LiLaS2 (space group #166); hybrid DFT (HSE06); average electron effective mass: 0.49 m₀
Ta3TiC2Si2 (space group P3m1); DFT (r2SCAN); calculated electronic band gap: 0.0 eV